First-principles data

When Dy2CuB8O16 [P21/c] is calculated with r2SCAN meta-GGA, the enthalpy of formation is -2.75 eV per atom.
We ran r2SCAN+rVV10 on a random alloy of ZrTe0.481Se1.519 [P-3m1] and found that its enthalpy of formation is -1.44 eV per atom.